Computed values

Within r²SCAN, bismuth replacing cadmium (BiCd) in trigonal Pb2CdS2Se [No. 156] (site fraction 1/4) (remark: doubtful: it includes the strain energy of another functional's geometry) is found to have a substitution energy of 1.30 eV. The (010) surface of LaYO3 [P21/m] (7.5 Å film) was studied in GGA-PBEsol, where its nearest-neighbor distance averaged over all atoms equals 2.212 angstrom, its film thickness t from the outermost nuclear positions equals 6.055 angstrom and its minimum distance between any two atoms equals 2.092 angstrom. cubic Ba3SrF8 [No. 221] was studied in PET-MAD-S 1.6+D3(BJ) (machine-learned potential), where its polycrystalline transverse sound velocity equals 2.511 km s⁻¹ and its θD^el equals 314.6 K. Within GGA-PBEsol, the (100) surface of orthorhombic Pd2SnGe [No. 31] (film 5.3 angstroms in thickness) (remark: doubtful) is found to have a mean density of states in a window of roughly ±0.2 eV centred on EF of 0.450 states/eV per atom.